| formula | space group | method | electronic density of states near the Fermi level (within about 0.4 eV) [states/eV per atom] |
|---|---|---|---|
| Ba2Si3 | Cmcm, orthorhombic | DFT (PBEsol) | 0.483 |